First-principles data

Ni2Th7O12 (P-3m1, No. 164) was studied in DFT-r2SCAN, where its net magnetic moment equals 0.0 μB per atom. Within DFT-HSE06, NaTi7V7O24(SO4) (P1, No. 1) is found to have a net magnetic moment of 0.2 μB per atom. Y3Ni (C2/m) was studied in DFT-r2SCAN, where its net magnetic moment equals 0.3 μB per atom. Within DFT-r2SCAN, Sr5Ga6O14 (P21/c, No. 14) is found to have a net magnetic moment of 0.0 μB per atom.